First-principles data

When CdI2-type SiS2 [P-3m1] (-1.5% biaxial strain in the (0001) plane) is calculated with r2SCAN+D3(BJ), the total energy per atom referenced to zero strain is 6.885 meV/atom and the mean in-plane normal stress in the tension-positive convention is -4.181 GPa.
We ran DFT-r2SCAN on Ba4SbICl4 [Cm] (+1.5% uniaxial strain along [010]) and found that its maximum distance from Ba to its first-shell neighbors is 3.779 Å.
We ran DFT-r2SCAN on Nb2ZrCN2 [Imm2] and found that its E_form is -1.25 eV atom⁻¹.
We ran GFN1-xTB (tight binding) on Al2Ga2In3P7 [I-4m2] and found that its Voigt–Reuss–Hill shear modulus is 31.74 GPa, its Young's modulus (Voigt–Reuss–Hill average) is 82.92 GPa, its C11 is 119.6 GPa, its C12 is 37.21 GPa, its C13 is 57.68 GPa and its C33 is 98.36 GPa.
When RhSrGeSi2 [I4mm] is calculated with HSEsol, the bulk modulus B is 109 GPa.
When RbAsCl3F [P1] is calculated with DFT-PBEsol, the minimum optical phonon frequency ω_min at the Γ point (imaginary modes negative) is 44.34 cm-1.
When Cu2Mg3Sr [P6/mmm] is calculated with DFT-PBEsol, the E_form is -0.03 eV atom⁻¹.
When WAs [P4/nmm] is calculated with DFT-PBEsol (remark: without LO-TO splitting), the highest phonon wavenumber at q = 0 (without LO–TO splitting) is 234 cm-1.
When MgSnP2O8 [C2/m] is calculated with DFT-r2SCAN, the volume is 11.4 Å³ per atom.
When Al4Ga2ZnLa [P4/mmm] is calculated with DFT-HSE06, the N(E) within ~0.2 eV of EF is 0.328 states/eV per atom.
We ran DFT-PBEsol on SnThRbCsS4 [P2/m] and found that its Voigt–Reuss–Hill shear modulus is 21.88 GPa, its Young's modulus (Voigt–Reuss–Hill average) is 55.72 GPa, its isotropic Poisson ratio (VRH) is 0.273, its longitudinal wave velocity of the polycrystalline aggregate is 3.792 km/s and its transverse wave speed cT in a polycrystalline solid is 2.118 km/s.
We ran DFT-PBEsol on SnSi7 [Pmm2] and found that its bulk modulus B is 84 GPa.